{"compound": "amorphous Ga-Zn oxide (Ga:Zn = 5:1)", "system": "Ga atom (bonded to 5 O at 1.86 to 2.10 Å), defect-free, quenched sample 4", "method": "LAK on r2SCAN geometries", "remark": "such values missed their lab check; a learned potential made the glass; the sign means little, as η is near 1", "⁷¹Ga C_Q [MHz]": -8.5}